First-principles data

- wurtzite InN (P63mc), Ti on In's site, charge +1, no free-carrier scattering, 1e20 defects/cm³, averaged over directions: PBEsol (partly with r2SCAN force constants) + T-matrix and Boltzmann transport (remark: the same calculation in r2SCAN missed its lab check on dopants that give free carriers; the defect's scattering is probably a little low; from a small supercell, whose images affect the defect strongly; the host's gap nearly or wholly closes in this functional) lattice contribution to thermal conductivity at 300 K including boundary scattering with Lb = 20 nm 9.60 W m-1 K-1, lattice contribution to thermal conductivity at 300 K including boundary scattering with Lb = 100 nm 21.2 W m-1 K-1, lattice contribution to thermal conductivity at 300 K including boundary scattering with Lb = 1000 nm 41.2 W m-1 K-1
- monoclinic HfO2 (P21/c, monoclinic), Cu dopant on a Hf site, charge -2, 1 unpaired electron, Cu relaxed off the site, no free-carrier scattering, 1e20 defects/cm³, axes a < b < c: r2SCAN + T-matrix and Boltzmann transport (remark: this method missed its lab check on dopants that give free carriers; the defect's scattering is probably a little low; leaves out scattering by the defect's spin or reorientation; the host's anharmonic force constants fit less well than usual) lattice contribution to the thermal conductivity parallel to a at 300 K 10.4 W m-1 K-1, κL along b at 300 K 11.6 W m-1 K-1, lattice contribution to the thermal conductivity normal to both the a and b axes at 300 K 8.87 W m-1 K-1
- 4H-CSi, Cu dopant on a Si site, 4H structure, h site of the Si sublattice, defect charge -2, 1 unpaired e⁻, scattering by free carriers omitted, mean over directions: PBEsol (partly with r2SCAN force constants) + T-matrix and Boltzmann transport (remark: the same calculation in r2SCAN missed its lab check on dopants that give free carriers; the defect's scattering is probably a little low; leaves out scattering by the defect's spin or reorientation; rough, as it's largely extrapolated to long waves; rough, as its electronic state depends on the k-points; sensitive to a small gap between the defect's levels) lattice thermal conductivity at 300 K for a defect concentration of 1 × 10²¹ cm⁻³ 50.3 W m-1 K-1
- zinc-blende BP (F-43m), H on P's site, charge +2, H relaxed off the site, no free-carrier scattering: r2SCAN + T-matrix and Boltzmann transport (remark: this method missed its lab check on dopants that give free carriers; rough, as it's largely extrapolated to long waves) lattice thermal conductivity at 300 K for a defect concentration of 1 × 10²¹ cm⁻³ 42.0 W m-1 K-1